First-principles data

ωB97M-V/C-PCM//B3LYP-D4 gives the aqueous cleavage of the Al-N bond of AlCl2(H2O)-NHAl(OH)2(H2O) (a cluster model of AlN) by H2O2 (keeping its O-O bond) (alternative path (not the lowest found) with the incoming ligand adding to the metal first, 3 extra explicit waters, 1 M etchant) (remark: this method missed its lab check; the metal has fewer neighbors than in many solids, so may react far more easily than its film; the metal may hold too few waters; ωB97M-V's barriers on metals are below measured ones; forms with a further bridge, which can be much lower, were left out) an activation free energy at 25 °C (largest rise from the reactants or any earlier minimum) of 86.2 kJ mol⁻¹. PBE0-D3(BJ)/SMD//B3LYP-D4 predicts that the aqueous cleavage of the Si-Si bond of SiH2-Si on an edge of a ten-atom cage cut from silicon and capped with H, as on a (100) face (a cluster model of silicon) by HF with H3O⁺ (3 further explicit waters, etchant at 1 mol/L, its parts already together, an alternative to the lowest path found, associative path) (remark: this method missed its lab check) has an activation free energy at 25 °C (largest rise from the reactants or any earlier minimum) of 138.4 kJ mol⁻¹.